Compound, Space group, System, Functional, Result
Hf3InN, Cmcm, "tin-for-indium substitution, 1/6 substitution", DFT-PBEsol, density of states within about 0.4 eV of the Fermi energy 0.487 states/eV per atom
ZrTe2, P63mc, "yttrium-for-zirconium substitution, with 12.5% yttrium", TM, density of states within about 0.4 eV of the Fermi energy 0.272 states/eV per atom
Pt9AlSn2, P4/mmm, "neutral tin vacancy defect, simulation box of 24 atoms", DFT-r2SCAN, density of states within about 0.4 eV of the Fermi energy 0.606 states/eV per atom
Co2AgCu2, R-3m, -, DFT-r2SCAN, density of states within about 0.4 eV of the Fermi energy 0.547 states/eV per atom; spin polarization around the Fermi energy -51.85 %; largest local spin magnetic moment μ_spin 1.941 μ_B
Ca8Bi5S, I-4, -, DFT-PBEsol, density of states within about 0.4 eV of the Fermi energy 0.411 states/eV per atom
CuInSn, F-43m, -, DFT-r2SCAN, density of states within about 0.4 eV of the Fermi energy 0.332 states/eV per atom
Pd3NiSb8, R-3, -, DFT-HSE06, density of states within about 0.4 eV of the Fermi energy 0.294 states/eV per atom
Pt3NiCuAl7, Amm2, "neutral platinum vacancy defect (next to 7 Al and 1 Ni), simulation box of 24 atoms", DFT-PBEsol, density of states within about 0.4 eV of the Fermi energy 0.409 states/eV per atom
Nb3W3Mo, Cm, "bismuth-for-tungsten substitution (site 1 of 3), 1/12 substitution", BEEF-vdW, density of states within about 0.4 eV of the Fermi energy 0.696 states/eV per atom
Ag4Al2Ga, Pm, -, DFT-r2SCAN, "density of states within about 0.4 eV of the Fermi energy 0.271 states/eV per atom; E_mix (ref. Ag4Al3 and Ag4Ga3, both R3m) 2.089 meV per atom"
D022 VAl3, -, "iron-for-vanadium substitution, 1/9 substitution", DFT-HSE06, density of states within about 0.4 eV of the Fermi energy 0.105 states/eV per atom; spin polarization around the Fermi energy 24.82 %; total magnetic moment per cell 2.322 μ_B; largest local spin magnetic moment μ_spin 2.808 μ_B
Nb7Ru, I4/mmm, -, DFT-HSE06, density of states within about 0.4 eV of the Fermi energy 0.730 states/eV per atom
Sr2Ni3, Cmce, "(110) surface, 4.5 Å film", mBEEF, density of states within about 0.4 eV of the Fermi energy 1.546 states/eV per atom
AgCu5, P4/mmm, -, vdW-DF, density of states within about 0.4 eV of the Fermi energy 0.277 states/eV per atom
ScTi2InC, P2/m, "magnesium-for-scandium substitution, 1/6 substitution", DFT-r2SCAN, density of states within about 0.4 eV of the Fermi energy 0.628 states/eV per atom
LaOs2B2, Fddd, "neutral boron vacancy defect, simulation box of 30 atoms", DFT-PBEsol, density of states within about 0.4 eV of the Fermi energy 0.484 states/eV per atom